Relaxed structures from a DFT study of Ge on Hf's site near the interface of amorphous HfO2 on amorphous SiO2

They can include metastable forms and reference structures, such as a clean host or a free molecule. Learned potentials proposed many of the starting structures, and made any amorphous part.

A periodic cell (GeHf39O150Si35, charge +2), relaxed in r2SCAN:
225
Lattice="11 0 0 0 11 0 0 0 24.3671" pbc="T T T"
O 6.991 3.734 0.059
Si 7.923 2.411 0.189
Hf 7.893 7.405 0.18
O 1.241 3.19 0.421
O 0.777 8.845 0.515
Hf 4.219 7.419 0.929
O 6.903 1.329 0.969
O 9.247 2.849 1.08
Hf 10.461 4.73 1.13
O 6.102 8.066 1.255
Hf 10.566 10.267 1.328
O 2.69 0.195 1.353
O 8.938 8.789 1.423
O 8.684 5.909 1.545
Hf 7.096 10.12 1.534
O 8.831 0.181 1.92
Hf 1.863 2.016 2.025
O 3.985 2.47 2.063
O 3.096 8.745 2.122
O 0.65 5.798 2.281
O 0.11 1.076 2.388
O 3.361 6.371 2.447
O 4.737 3.654 2.514
O 5.433 10.828 2.692
Hf 5.828 1.914 2.844
O 0.135 9.114 2.947
Hf 9.254 1.887 3.072
O 7.472 3.026 3.063
O 9.822 4.123 3.223
Hf 1.661 7.559 3.181
O 1.378 3.282 3.429
Hf 7.929 5.005 3.356
O 7.428 9.271 3.374
Hf 3.437 10.235 3.397
Hf 9.268 8.334 3.475
O 6.051 5.612 3.719
O 2.433 0.913 3.834
Hf 4.1 5.203 3.873
O 8.125 0.647 4.307
Hf 0.397 4.95 4.349
O 8.332 6.746 4.423
O 10.863 7.061 4.352
O 2.188 5.934 4.644
O 2.563 8.686 4.61
O 5.553 1.527 4.776
Hf 6.482 10.242 4.9
O 10.104 2.233 5.051
O 4.488 10.149 5.101
Hf 1.246 1.921 5.158
O 3.853 3.759 5.282
O 9.365 9.127 5.321
O 7.707 4.468 5.491
O 6.079 8.242 5.492
O 4.5 6.252 5.643
O 0.345 0.129 5.734
O 1.296 3.848 5.849
Hf 6.594 6.315 5.822
Hf 9.229 0.253 6.015
O 10.216 5.269 6.028
Hf 9.891 7.271 6.211
Hf 4.057 8.384 6.189
Hf 4.527 2.181 6.421
Hf 9.155 3.552 6.601
O 2.505 1.603 6.693
Hf 2.749 5.103 6.659
O 7.302 10.612 6.661
O 8.425 1.77 7.088
O 8.119 6.872 7.114
O 0.499 7.985 7.142
Hf 0.827 10.018 7.306
O 2.791 9.716 7.402
O 4.938 0.511 7.537
O 3.136 6.992 7.462
O 5.99 2.861 7.63
O 9.795 10.329 7.766
O 3.488 3.651 7.947
O 5.082 8.717 7.92
O 0.019 3.01 7.976
O 5.907 5.78 8.042
O 1.285 5.451 8.066
Hf 6.824 0.948 8.253
O 8.822 4.236 8.447
Hf 1.848 2.203 8.597
O 0.9 0.444 8.735
Hf 1.697 7.375 8.846
Hf 7.843 6.039 8.982
Hf 4.069 10.307 8.998
Hf 5.153 3.992 9.285
Hf 10.83 4.583 9.25
O 9.841 6.454 9.284
Hf 4.938 7.341 9.372
O 3.378 1.245 9.516
O 8.462 1.136 9.637
O 0.445 8.924 9.552
O 6.145 10.423 9.595
O 3.209 8.449 9.693
O 6.97 7.583 9.834
Hf 10.088 10.803 9.755
O 3.847 5.739 9.914
O 5.995 2.182 10.073
O 6.91 4.623 10.203
O 1.395 3.487 10.275
O 1.112 6.248 10.534
Hf 7.979 2.894 10.625
O 9.086 9.253 10.664
O 9.849 3.683 10.894
Hf 10.439 7.668 10.924
O 4.014 3.606 11.02
Hf 7.083 9.333 11.04
O 10.83 0.895 11.162
O 5.15 8.302 11.299
O 3.925 10.551 11.27
Hf 4.208 1.638 11.437
Hf 2.612 5.033 11.477
Hf 0.27 2.599 11.944
O 9.021 6.626 11.921
O 7.382 10.909 12.142
Si 4.212 9.274 12.225
O 2.375 1.867 12.346
O 7.865 2.444 12.486
O 0.38 7.962 12.588
O 5.452 1.54 12.934
O 1.071 4.336 12.971
O 3.518 5.903 12.974
O 7.303 8.197 12.992
Si 7.023 1.173 13.074
O 2.971 8.665 13.05
Si 8.439 7.046 13.352
O 5.271 9.726 13.401
O 0.338 1.881 13.803
Si 1.873 1.415 13.866
O 2.045 10.848 14.012
Si 0.097 7.644 14.141
O 9.684 4.163 14.241
O 7.742 5.854 14.179
Si 6.198 8.646 14.167
O 9.491 7.805 14.329
Si 0.275 4.586 14.425
Si 4.342 6.028 14.357
O 5.385 7.288 14.398
Si 2.364 9.341 14.413
O 7.484 0.874 14.585
O 5.077 4.596 14.58
O 0.474 6.165 14.623
O 2.812 2.19 14.9
O 1.019 8.662 14.976
Si 8.429 4.73 15.137
O 7.078 9.343 15.325
O 3.466 9.307 15.595
O 7.232 3.785 15.723
O 3.46 6.288 15.707
O 0.733 3.91 15.813
Si 7.666 10.823 15.776
Si 5.616 3.911 15.958
O 4.952 2.466 16.292
O 9.194 10.887 16.331
Si 3.401 2.019 16.398
O 9.159 5.385 16.419
O 3.09 0.525 16.899
O 0.289 1.474 16.85
O 6.757 0.271 17.021
Si 0.897 2.981 17.121
Si 3.352 9.956 17.076
O 5.085 4.858 17.187
Si 4.191 6.226 17.163
O 2.498 2.938 17.385
O 5.286 7.401 17.391
Si 10.014 0.687 17.485
O 2.296 9.091 17.942
O 4.704 9.864 17.889
Si 8.903 5.705 17.973
O 7.58 6.551 18.137
Si 6.154 10.393 18.212
O 9.141 1.828 18.274
O 3.074 6.499 18.306
O 0.149 3.511 18.468
O 10.154 6.55 18.518
Si 6.423 7.547 18.534
O 7.02 9.059 18.533
O 10.436 10.645 18.661
O 8.688 4.353 18.826
Si 2.539 7.881 19.003
Si 9.691 3.128 19.087
O 6.047 0.327 19.5
O 1.171 7.575 19.745
Si 10.622 7.242 19.882
O 5.864 7.141 20.007
Si 9.914 10.213 20.127
O 3.575 8.395 20.156
O 9.814 8.614 20.203
O 8.486 10.854 20.517
Si 7.066 0.602 20.688
O 9.725 2.881 20.713
O 7.238 2.191 20.799
Si 4.685 7.597 21.014
O 10.37 6.242 21.144
O 10.994 10.755 21.24
Si 8.401 2.9 21.655
O 3.941 6.338 21.698
O 6.335 0.096 22.032
O 7.903 4.382 22.058
O 5.365 8.591 22.125
O 1.061 1.909 22.419
O 5.248 4.239 22.515
Si 0.535 0.387 22.588
O 2.599 4.172 22.638
O 0.886 7.718 22.567
Si 10.552 6.744 22.669
Si 3.923 5.143 22.788
Si 5.959 9.843 22.924
O 1.954 10.374 22.997
O 8.511 2.052 23.071
Si 6.69 4.655 23.107
O 9.289 7.58 23.202
Si 2.012 2.859 23.34
O 6.725 6.19 23.556
Si 1.657 8.677 23.581
O 3.266 1.84 23.698
O 10.729 5.515 23.736
O 3.176 8.322 23.846
O 10.688 0.194 23.915
O 7.223 9.461 23.883
O 4.863 10.431 24.035
Ge 3.29 0.139 24.08
O 3.991 5.736 24.279

A periodic cell (GeHf39O150Si35), relaxed in r2SCAN:
225
Lattice="11 0 0 0 11 0 0 0 24.3671" pbc="T T T"
Ge 3.346 0.319 0.129
O 6.972 3.645 0.054
Si 7.981 2.372 0.183
Hf 7.867 7.367 0.2
O 1.251 3.329 0.541
O 0.84 8.828 0.609
O 7.032 1.236 0.946
Hf 4.223 7.478 0.911
O 1.818 0.379 1.069
O 9.293 2.833 1.067
Hf 10.572 4.701 1.137
O 6.115 8.022 1.256
O 8.95 8.694 1.403
Hf 10.956 10.506 1.391
O 8.658 5.834 1.484
Hf 7.342 10.123 1.554
O 4.025 0.907 1.753
O 9.088 0.153 1.966
Hf 2.283 2.21 2.102
O 3.213 8.985 2.095
O 0.628 5.898 2.3
O 3.377 6.515 2.476
O 4.167 3.325 2.573
O 0.234 1.373 2.741
Hf 5.689 1.935 2.73
O 5.791 10.773 2.903
O 7.397 3.004 2.97
O 0.206 9.188 2.993
Hf 9.286 1.905 3.079
O 9.837 4.132 3.218
Hf 7.918 4.975 3.236
Hf 1.717 7.694 3.195
O 1.535 3.477 3.436
Hf 9.375 8.305 3.401
O 7.564 9.165 3.363
Hf 3.692 10.383 3.422
Hf 4.033 5.067 3.731
O 6 5.486 3.651
O 2.577 1.008 3.854
O 8.184 0.615 4.322
Hf 0.404 5.03 4.339
O 8.36 6.683 4.331
O 10.93 7.132 4.403
O 2.211 5.973 4.64
O 2.664 8.756 4.609
O 5.438 1.66 4.67
Hf 6.631 10.13 4.861
Hf 1.185 1.979 5.015
O 10.058 2.301 5.109
O 4.633 10.157 5.165
O 3.872 3.834 5.349
O 9.334 9.114 5.311
O 7.687 4.425 5.454
O 6.145 8.186 5.453
O 0.329 0.161 5.636
O 4.511 6.26 5.59
Hf 6.581 6.239 5.712
O 1.274 3.866 5.839
Hf 9.234 0.305 6.025
O 10.203 5.309 6.027
Hf 4.119 8.354 6.147
Hf 9.863 7.32 6.211
Hf 4.495 2.177 6.364
O 2.458 1.613 6.61
Hf 9.14 3.593 6.562
Hf 2.764 5.135 6.609
O 7.326 10.633 6.68
O 8.422 1.805 7.113
O 8.081 6.816 7.067
O 0.494 8.029 7.143
Hf 0.875 10.066 7.179
O 2.813 9.7 7.375
O 4.924 0.529 7.533
O 3.179 7 7.472
O 5.961 2.864 7.601
O 9.85 10.303 7.728
O 5.108 8.723 7.902
O 0.029 3.022 8
O 3.45 3.653 7.953
O 1.275 5.492 8.045
O 5.864 5.751 8.06
Hf 6.816 0.956 8.223
Hf 1.853 2.22 8.516
O 8.829 4.234 8.454
O 0.929 0.428 8.659
Hf 1.693 7.405 8.812
Hf 7.819 6.017 8.94
Hf 4.061 10.314 8.962
Hf 5.143 3.986 9.245
Hf 10.84 4.606 9.233
O 9.81 6.468 9.281
Hf 4.928 7.341 9.337
O 3.358 1.247 9.503
O 8.466 1.099 9.627
O 0.445 8.923 9.606
O 6.137 10.424 9.587
O 3.212 8.462 9.681
Hf 10.136 10.759 9.705
O 6.962 7.566 9.82
O 3.83 5.752 9.919
O 5.993 2.175 10.053
O 6.911 4.601 10.184
O 1.412 3.511 10.267
O 1.1 6.259 10.515
Hf 7.997 2.877 10.579
O 9.082 9.244 10.645
O 9.859 3.677 10.885
Hf 10.432 7.654 10.917
O 4.02 3.612 11.011
Hf 7.082 9.33 10.997
O 10.873 0.889 11.098
O 5.152 8.303 11.295
O 3.92 10.556 11.262
Hf 4.219 1.642 11.394
Hf 2.613 5.038 11.438
Hf 0.292 2.591 11.889
O 9.021 6.619 11.953
Si 4.208 9.277 12.208
O 7.365 10.871 12.162
O 2.391 1.865 12.335
O 7.876 2.412 12.445
O 0.376 7.95 12.591
O 5.451 1.543 12.912
O 1.041 4.332 12.961
O 3.5 5.896 12.976
O 7.292 8.199 12.998
O 2.965 8.668 13.038
Si 7.017 1.164 13.053
Si 8.432 7.06 13.368
O 5.243 9.729 13.409
Si 1.869 1.412 13.84
O 0.334 1.874 13.763
O 2.028 10.845 14.015
Si 0.09 7.636 14.139
O 7.734 5.88 14.218
Si 6.181 8.652 14.157
O 9.654 4.16 14.261
O 9.487 7.825 14.342
Si 0.251 4.573 14.407
Si 4.326 6.032 14.35
O 5.368 7.293 14.403
Si 2.361 9.338 14.403
O 7.454 0.889 14.584
O 5.069 4.603 14.586
O 0.444 6.153 14.628
O 2.797 2.181 14.893
O 1.025 8.645 14.975
Si 8.419 4.748 15.163
O 7.052 9.356 15.324
O 3.457 9.308 15.593
O 7.219 3.803 15.749
O 3.447 6.288 15.706
O 0.719 3.893 15.794
Si 7.644 10.836 15.772
Si 5.6 3.917 15.963
O 4.934 2.469 16.291
O 9.177 10.9 16.318
Si 3.383 2.014 16.389
O 9.161 5.398 16.442
O 3.076 0.521 16.898
O 0.27 1.466 16.857
O 6.758 0.274 17.041
Si 0.876 2.975 17.109
Si 3.349 9.952 17.075
O 5.062 4.857 17.193
Si 4.167 6.224 17.167
O 2.478 2.933 17.376
O 5.248 7.405 17.418
Si 9.983 0.691 17.491
O 4.704 9.88 17.883
Si 8.886 5.728 17.992
O 2.306 9.08 17.95
O 7.535 6.538 18.123
Si 6.155 10.392 18.232
O 9.116 1.851 18.256
O 3.043 6.481 18.304
O 0.129 3.523 18.449
O 7.006 9.046 18.538
O 10.109 6.599 18.551
Si 6.395 7.541 18.558
O 10.376 10.651 18.67
O 8.675 4.371 18.835
Si 2.539 7.87 19.017
Si 9.675 3.14 19.081
O 6.043 0.304 19.532
O 1.167 7.571 19.745
Si 10.616 7.264 19.923
O 5.857 7.132 20.033
O 3.582 8.364 20.163
Si 9.917 10.252 20.176
O 9.842 8.648 20.253
O 8.459 10.834 20.566
Si 7.04 0.58 20.745
O 9.716 2.891 20.698
O 7.233 2.17 20.811
Si 4.682 7.586 21.061
O 10.384 6.242 21.161
O 0.007 10.872 21.211
Si 8.4 2.891 21.656
O 3.953 6.317 21.739
O 6.272 0.11 22.079
O 7.869 4.36 22.059
O 5.365 8.593 22.146
O 5.211 4.196 22.546
O 1.056 1.883 22.605
O 0.794 7.804 22.6
Si 0.543 0.325 22.657
O 2.561 4.193 22.687
Si 10.523 6.77 22.695
Si 3.909 5.133 22.852
Si 5.886 9.861 22.989
O 1.906 10.344 23.005
O 8.561 2.048 23.054
Si 6.662 4.607 23.129
O 9.195 7.532 23.15
Si 1.978 2.906 23.461
O 6.685 6.133 23.578
Si 1.644 8.739 23.598
O 10.745 5.54 23.755
O 3.128 8.213 23.808
O 10.533 0.054 23.859
O 7.174 9.483 23.914
O 3.273 2.007 23.952
O 4.727 10.376 24.047
O 4.016 5.711 24.346

A periodic cell (GeHf39O150Si35, charge +2), relaxed in HSE06:
225
Lattice="11 0 0 0 11 0 0 0 24.3671" pbc="T T T"
O 6.979 3.728 0.056
Si 7.914 2.413 0.19
Hf 7.883 7.406 0.176
O 1.269 3.159 0.407
O 0.769 8.855 0.503
Hf 4.209 7.421 0.921
O 6.901 1.334 0.976
O 9.236 2.858 1.077
Hf 10.432 4.75 1.135
O 6.092 8.067 1.249
O 2.7 0.209 1.328
Hf 10.555 10.267 1.31
O 8.919 8.791 1.421
Hf 7.093 10.117 1.534
O 8.686 5.914 1.558
O 8.825 0.182 1.913
Hf 1.859 2.007 2.022
O 3.982 2.491 2.073
O 3.084 8.747 2.116
O 0.651 5.789 2.283
O 0.103 1.068 2.369
O 4.713 3.647 2.525
O 3.37 6.381 2.451
O 5.435 10.835 2.691
Hf 5.823 1.919 2.843
O 0.12 9.108 2.928
Hf 9.253 1.883 3.063
O 7.47 3.024 3.067
O 9.82 4.119 3.219
Hf 1.658 7.561 3.179
O 1.361 3.263 3.431
Hf 7.933 4.996 3.388
O 7.423 9.277 3.375
Hf 3.435 10.233 3.389
Hf 9.263 8.343 3.475
O 6.06 5.617 3.742
O 2.422 0.904 3.825
Hf 4.108 5.216 3.879
O 8.131 0.645 4.305
Hf 0.405 4.945 4.335
O 10.863 7.063 4.341
O 8.332 6.758 4.432
O 2.192 5.932 4.639
O 2.566 8.687 4.598
O 5.542 1.528 4.773
Hf 6.479 10.25 4.9
O 10.105 2.229 5.048
O 4.487 10.14 5.087
Hf 1.243 1.919 5.157
O 3.865 3.778 5.295
O 9.374 9.128 5.32
O 7.724 4.476 5.49
O 6.078 8.254 5.507
O 4.501 6.268 5.644
O 0.342 0.138 5.749
O 1.301 3.847 5.841
Hf 6.597 6.334 5.824
Hf 9.226 0.26 6.018
O 10.225 5.269 6.008
Hf 9.893 7.268 6.198
Hf 4.051 8.392 6.192
Hf 4.526 2.188 6.425
Hf 9.177 3.557 6.606
O 2.507 1.613 6.693
Hf 2.746 5.105 6.658
O 7.305 10.63 6.655
O 8.43 1.782 7.09
O 8.131 6.865 7.116
O 0.492 7.989 7.141
Hf 0.818 10.022 7.318
O 2.782 9.71 7.408
O 4.939 0.517 7.539
O 3.138 6.99 7.464
O 5.985 2.86 7.636
O 9.796 10.341 7.771
O 5.073 8.721 7.924
O 0.03 3.023 7.983
O 3.488 3.655 7.95
O 1.284 5.459 8.065
O 5.911 5.787 8.052
Hf 6.824 0.954 8.254
O 8.842 4.257 8.441
Hf 1.852 2.209 8.599
O 0.897 0.453 8.738
Hf 1.697 7.381 8.839
Hf 7.847 6.04 8.985
Hf 4.069 10.307 8.998
Hf 5.157 3.993 9.289
Hf 10.837 4.594 9.263
O 9.842 6.457 9.306
Hf 4.939 7.344 9.374
O 3.376 1.245 9.523
O 0.446 8.928 9.55
O 8.458 1.141 9.637
O 6.146 10.426 9.592
O 3.212 8.447 9.693
O 6.966 7.585 9.833
Hf 10.089 10.815 9.76
O 3.864 5.737 9.927
O 5.997 2.189 10.076
O 6.921 4.617 10.195
O 1.398 3.494 10.284
O 1.12 6.252 10.529
Hf 7.979 2.889 10.636
O 9.092 9.261 10.663
O 9.852 3.675 10.892
Hf 10.441 7.677 10.928
O 4.012 3.604 11.021
Hf 7.085 9.333 11.035
O 10.825 0.904 11.167
O 5.153 8.314 11.298
O 3.93 10.554 11.272
Hf 4.207 1.638 11.442
Hf 2.621 5.04 11.48
Hf 0.278 2.602 11.949
O 9.022 6.637 11.92
O 7.38 10.903 12.142
Si 4.215 9.279 12.228
O 2.376 1.869 12.361
O 7.867 2.434 12.49
O 0.385 7.943 12.593
O 5.458 1.535 12.93
O 1.064 4.338 12.98
O 3.526 5.899 12.983
O 7.305 8.195 12.989
Si 7.024 1.165 13.074
O 2.972 8.681 13.053
Si 8.441 7.046 13.35
O 5.273 9.721 13.405
O 0.339 1.894 13.809
Si 1.866 1.414 13.875
O 2.01 10.846 14.009
Si 0.096 7.634 14.144
O 7.749 5.851 14.17
Si 6.204 8.643 14.163
O 9.682 4.163 14.262
O 9.492 7.803 14.324
Si 0.272 4.581 14.437
Si 4.351 6.029 14.362
O 5.393 7.287 14.398
Si 2.351 9.348 14.412
O 7.488 0.866 14.581
O 5.08 4.598 14.59
O 0.467 6.16 14.634
O 2.81 2.166 14.917
O 1.016 8.654 14.973
Si 8.425 4.738 15.145
O 7.09 9.339 15.314
O 3.444 9.331 15.597
O 7.23 3.795 15.73
O 3.476 6.292 15.712
O 0.733 3.91 15.824
Si 7.673 10.817 15.769
Si 5.615 3.912 15.966
O 4.948 2.47 16.297
O 9.197 10.892 16.328
Si 3.401 2.017 16.414
O 9.141 5.409 16.422
O 3.099 0.532 16.936
O 0.291 1.476 16.853
O 6.757 0.253 17.01
Si 0.898 2.978 17.129
Si 3.346 9.96 17.084
O 5.083 4.851 17.195
Si 4.201 6.223 17.168
O 2.496 2.939 17.392
O 5.305 7.383 17.397
Si 10.017 0.688 17.482
O 4.707 9.846 17.877
Si 8.909 5.705 17.982
O 2.297 9.092 17.952
O 7.593 6.55 18.18
Si 6.153 10.381 18.202
O 9.149 1.824 18.275
O 3.083 6.505 18.304
O 0.154 3.499 18.479
O 10.164 6.54 18.524
Si 6.428 7.542 18.547
O 7.018 9.053 18.536
O 10.439 10.643 18.651
O 8.698 4.344 18.815
Si 2.543 7.88 19.004
Si 9.694 3.121 19.089
O 6.052 0.325 19.482
O 1.18 7.561 19.744
Si 10.631 7.239 19.884
O 5.862 7.143 20.015
Si 9.921 10.211 20.116
O 3.574 8.392 20.16
O 9.83 8.614 20.192
O 8.491 10.846 20.5
Si 7.069 0.585 20.672
O 9.71 2.879 20.714
O 7.232 2.171 20.802
Si 4.679 7.589 21.015
O 10.37 6.249 21.149
O 10.996 10.758 21.227
Si 8.387 2.89 21.655
O 3.934 6.328 21.686
O 6.34 0.06 22.006
O 7.884 4.369 22.053
O 5.357 8.57 22.135
O 1.067 1.901 22.406
O 5.239 4.239 22.517
Si 0.536 0.384 22.575
O 2.598 4.167 22.629
O 0.877 7.723 22.57
Si 10.548 6.748 22.673
Si 3.914 5.141 22.781
Si 5.954 9.829 22.915
O 1.95 10.374 22.991
O 8.498 2.053 23.074
Si 6.68 4.647 23.106
O 9.283 7.577 23.205
Si 2.026 2.845 23.323
O 3.286 1.828 23.646
O 6.727 6.176 23.562
Si 1.649 8.685 23.576
O 10.723 5.524 23.742
O 3.163 8.329 23.846
O 10.685 0.188 23.896
O 7.212 9.454 23.882
O 4.856 10.43 24.009
Ge 3.291 0.141 24.055
O 3.979 5.745 24.265

A periodic cell (GeHf39O150Si35, charge +1, net moment 1 μB), relaxed in HSE06:
225
Lattice="11 0 0 0 11 0 0 0 24.3671" pbc="T T T"
O 6.935 3.569 0.07
Si 7.988 2.345 0.188
Hf 7.81 7.343 0.203
O 1.327 3.182 0.395
O 0.658 8.849 0.446
Hf 4.157 7.466 0.877
O 9.309 2.823 1.046
O 2.117 0.214 1.055
O 7.12 1.213 1.053
Hf 10.479 4.736 1.124
O 6.034 8.027 1.245
Hf 10.988 10.513 1.376
O 8.683 5.797 1.497
O 8.801 8.611 1.472
Hf 7.274 10.088 1.598
O 4.093 1.821 1.68
O 9.13 0.038 2.017
Hf 2.105 2.146 2.02
O 3.095 8.866 2.094
O 0.678 5.832 2.263
O 0.253 1.303 2.544
O 3.422 6.46 2.47
O 4.652 3.576 2.708
Hf 5.809 1.942 2.814
O 5.542 10.777 2.779
O 0.241 9.146 2.916
O 7.505 3.044 3.024
Hf 9.296 1.887 3.056
O 9.892 4.119 3.204
Hf 1.722 7.595 3.192
O 1.571 3.393 3.434
Hf 7.981 4.994 3.351
Hf 9.366 8.409 3.446
O 7.507 9.29 3.454
Hf 3.558 10.244 3.469
O 6.125 5.669 3.743
O 2.554 0.93 3.791
Hf 4.17 5.188 3.833
O 8.161 0.68 4.305
Hf 0.464 4.985 4.317
O 10.945 7.112 4.343
O 8.422 6.788 4.389
O 2.25 5.954 4.648
O 2.665 8.695 4.612
O 5.561 1.544 4.773
Hf 6.521 10.299 4.902
O 10.137 2.261 5.049
Hf 1.282 1.952 5.074
O 4.53 10.172 5.186
O 9.457 9.169 5.335
O 3.941 3.845 5.377
O 7.775 4.494 5.469
O 6.13 8.289 5.511
O 4.562 6.297 5.644
O 0.389 0.17 5.695
O 1.331 3.853 5.834
Hf 6.647 6.369 5.752
Hf 9.266 0.301 6.01
O 10.274 5.3 5.987
Hf 9.92 7.298 6.177
Hf 4.121 8.38 6.214
Hf 4.559 2.203 6.413
O 2.529 1.631 6.645
Hf 9.22 3.59 6.581
Hf 2.794 5.129 6.642
O 7.352 10.666 6.666
O 8.469 1.818 7.093
O 8.158 6.867 7.098
O 0.521 8.02 7.145
Hf 0.862 10.056 7.259
O 2.812 9.705 7.42
O 3.201 6.993 7.5
O 4.967 0.541 7.563
O 6.012 2.878 7.647
O 9.851 10.373 7.754
O 5.116 8.743 7.949
O 0.064 3.045 7.995
O 3.495 3.667 7.98
O 1.305 5.491 8.055
O 5.913 5.789 8.103
Hf 6.858 0.976 8.252
O 8.884 4.292 8.42
Hf 1.884 2.236 8.558
O 0.946 0.46 8.703
Hf 1.717 7.41 8.831
Hf 7.857 6.045 8.97
Hf 4.09 10.326 9
Hf 5.18 4.008 9.292
Hf 10.867 4.623 9.254
O 9.855 6.479 9.312
Hf 4.957 7.353 9.381
O 3.387 1.263 9.527
O 8.486 1.141 9.643
O 0.459 8.944 9.58
O 6.173 10.448 9.604
O 3.231 8.465 9.706
Hf 10.145 10.809 9.74
O 6.988 7.594 9.84
O 3.879 5.755 9.961
O 6.015 2.201 10.09
O 6.962 4.613 10.198
O 1.426 3.519 10.286
O 1.134 6.268 10.52
Hf 8.001 2.884 10.643
O 9.112 9.284 10.668
O 9.87 3.685 10.886
Hf 10.446 7.683 10.923
O 4.033 3.624 11.039
Hf 7.106 9.348 11.024
O 10.868 0.914 11.144
O 5.17 8.332 11.31
O 3.942 10.571 11.275
Hf 4.218 1.658 11.433
Hf 2.635 5.059 11.475
Hf 0.302 2.618 11.922
O 9 6.657 11.907
Si 4.215 9.292 12.226
O 7.371 10.894 12.178
O 2.389 1.88 12.368
O 7.879 2.426 12.499
O 0.383 7.888 12.606
O 5.456 1.553 12.934
O 1.047 4.348 12.993
O 3.509 5.91 13.011
O 7.29 8.208 13.004
O 2.954 8.695 13.031
Si 7.016 1.173 13.084
Si 8.417 7.045 13.337
O 5.242 9.729 13.432
O 0.332 1.912 13.792
Si 1.853 1.417 13.866
O 1.964 10.845 13.997
O 7.715 5.835 14.132
Si 0.078 7.603 14.154
Si 6.187 8.654 14.171
O 9.659 4.161 14.282
O 9.473 7.775 14.328
Si 0.253 4.565 14.447
Si 4.337 6.038 14.386
O 5.384 7.293 14.421
Si 2.316 9.348 14.389
O 7.443 0.89 14.607
O 5.057 4.601 14.612
O 0.451 6.141 14.681
O 2.792 2.144 14.931
O 0.989 8.647 14.964
Si 8.391 4.748 15.134
O 7.059 9.356 15.332
O 3.397 9.331 15.584
O 7.209 3.796 15.734
O 3.478 6.3 15.748
O 0.702 3.881 15.837
Si 7.645 10.832 15.781
Si 5.595 3.904 15.979
O 4.93 2.459 16.305
O 9.183 10.898 16.296
Si 3.384 2.003 16.425
O 9.072 5.472 16.401
O 0.282 1.446 16.874
O 3.088 0.522 16.962
O 6.77 0.27 17.054
Si 0.879 2.954 17.141
Si 3.326 9.945 17.074
O 5.067 4.829 17.22
Si 4.204 6.214 17.202
O 2.478 2.927 17.401
O 5.33 7.349 17.437
Si 9.984 0.673 17.475
O 4.717 9.805 17.805
Si 8.903 5.719 17.974
O 2.295 9.085 17.971
Si 6.126 10.38 18.212
O 9.12 1.817 18.257
O 3.088 6.506 18.337
O 7.622 6.581 18.282
O 0.134 3.474 18.49
O 10.195 6.516 18.49
Si 6.43 7.553 18.601
O 7.004 9.067 18.557
O 10.346 10.603 18.636
O 8.677 4.336 18.762
Si 2.534 7.878 19.034
Si 9.659 3.114 19.074
O 5.937 0.296 19.505
O 1.161 7.559 19.756
Si 10.611 7.215 19.871
O 5.855 7.183 20.068
Si 9.81 10.177 20.097
O 3.556 8.395 20.195
O 9.784 8.577 20.172
O 8.36 10.773 20.474
Si 6.962 0.544 20.7
O 9.638 2.886 20.695
O 7.173 2.125 20.812
O 10.313 6.199 21.104
Si 4.655 7.59 21.065
O 10.842 10.793 21.198
Si 8.328 2.863 21.651
O 3.928 6.293 21.677
O 6.234 0.045 22.042
O 7.785 4.318 22.081
O 5.305 8.544 22.223
O 0.92 1.919 22.4
O 0.746 7.704 22.521
Si 0.395 0.392 22.552
O 2.523 4.165 22.567
O 5.145 4.17 22.589
Si 10.446 6.697 22.641
Si 3.842 5.122 22.793
O 1.805 10.339 22.861
O 8.517 2.011 23.047
Si 5.851 9.841 23.001
O 9.141 7.472 23.148
Si 6.597 4.549 23.173
Si 1.961 2.833 23.262
O 3.214 1.779 23.447
Si 1.527 8.668 23.514
O 10.694 5.486 23.706
O 6.618 6.056 23.677
O 3.04 8.325 23.799
O 10.576 0.194 23.887
O 7.128 9.483 23.941
Ge 3.101 0.129 23.954
O 4.674 10.425 24.023
O 3.85 5.759 24.261
